Calculated properties

r2SCAN gives Ge₃Si in P6̄m2 (-1% uniaxial strain along [0001]) an avg. transverse strain εT of 0.117 %.

r2SCAN gives ZrMoCN in P3m1 (+3% uniaxial strain along [0001]) an avg. transverse strain εT of -1.445 %.

r2SCAN predicts that CuPt-ordered Ga₂AsSb in R3m (+1.5% uniaxial strain along [0001]) has an avg. transverse strain εT of -0.266 %.

LDA gives MgZn3O4 in P3m1 (-0.8% uniaxial strain along [1-100]) an avg. transverse strain εT of 0.297 %.

PBEsol gives Al5As4Sb in R3m (+1.6% uniaxial strain along [0001]) an avg. transverse strain εT of -0.334 %.

rev-vdW-DF2 predicts that LiSbO2 in P4mm (-0.8% uniaxial strain along [110]) has an avg. transverse strain εT of 0.543 %.

rVV10 gives TaSn₄S₁₀ in P3̄m1 (-0.8% uniaxial strain along [1-100]) an avg. transverse strain εT of 0.231 %.

PBEsol gives InGaNAs in P3m1 (+2.4% uniaxial strain along [0001]) an avg. transverse strain εT of -0.521 %.

LDA gives CrFePd₆ in I4mm (+0.75% uniaxial strain along [110]) (remark: doubtful: the cells may be in different spin or electronic states, so their differences needn't come from the stated change) an avg. transverse strain εT of 0.472 %.

PBE predicts that CrN in I4/mmm (-0.8% uniaxial strain along [110]) has an avg. transverse strain εT of 0.128 %.

PBEsol predicts that Ga₆AlAs₇ in R3m (-1.5% uniaxial strain along [1-100]) has an avg. transverse strain εT of 0.360 %.

PBE predicts that TaNbCN in P6̄ (-1% uniaxial strain along [0001]) has an avg. transverse strain εT of 0.231 %.

r2SCAN predicts that YAH (YAlO₃) (-0.8% uniaxial strain along [1-100]) has an avg. transverse strain εT of 0.257 %.

r2SCAN gives Zr₂AlC MAX phase (-0.5% uniaxial strain along [0001]) an avg. transverse strain εT of 0.099 %.

PBEsol gives YLuO3 in R3c (-0.75% uniaxial strain along [11-20]) an avg. transverse strain εT of 0.269 %.

PBEsol gives YNi₂Si₂ in I4/mmm (+2% uniaxial strain along [001]) an avg. transverse strain εT of -0.716 %.

PBE gives Cs₂SnGeI₆ in P4/m (-1% uniaxial strain along [001]) an avg. transverse strain εT of 0.277 %.

PBE+D3(BJ) gives HfSSe in P3m1 (-4.5% uniaxial strain along [0001]) an avg. transverse strain εT of 0.399 %.

PBEsol gives ZrTi₃O₈ in P4̄m2 (+1.5% uniaxial strain along [110]) an avg. transverse strain εT of -0.619 %.

PBE gives InGa₃N₄ in P3m1 (-2.4% uniaxial strain along [0001]) an avg. transverse strain εT of 0.539 %.

PBE gives Al₂O₃ in R3m (+1.5% uniaxial strain along [11-20]) an avg. transverse strain εT of -0.497 %.

PBE gives TiVO4 in I-4m2 (-3.6% uniaxial strain along [001]) an avg. transverse strain εT of 0.959 %.

LDA gives TaNbVN₃ in P3m1 (+1% uniaxial strain along [1-100]) an avg. transverse strain εT of -0.211 %.

r2SCAN predicts that NbP in I41md (+1.6% uniaxial strain along [110]) has an avg. transverse strain εT of -0.365 %.

LDA gives Cd₃SeTe₂ in P3m1 (-1.2% uniaxial strain along [0001]) an avg. transverse strain εT of 0.377 %.

PBEsol gives LaAgO₂ in R3̄m (+1% uniaxial strain along [0001]) an avg. transverse strain εT of -0.326 %.

PBEsol gives Bi₂AlFeO₆ in R3 (+1.5% uniaxial strain along [0001]) (remark: not the ground state) an avg. transverse strain εT of -0.217 %.

r2SCAN gives HfZrTi₂O₈ in P422 (-4.5% uniaxial strain along [110]) an avg. transverse strain εT of 1.692 %.

LDA gives RbFeMo2O8 in P-3m1 (+1.5% uniaxial strain along [1-100]) an avg. transverse strain εT of -0.554 %.

r2SCAN gives Sn5Se2Te3 in R-3m (+2.4% uniaxial strain along [0001]) an avg. transverse strain εT of -0.793 %.

PBE+D3(BJ) gives HfZrS₄ in P3̄m1 (-0.8% uniaxial strain along [1-100]) an avg. transverse strain εT of 0.140 %.

PBE gives TiMoCN in P3m1 (-1% uniaxial strain along [1-100]) an avg. transverse strain εT of 0.201 %.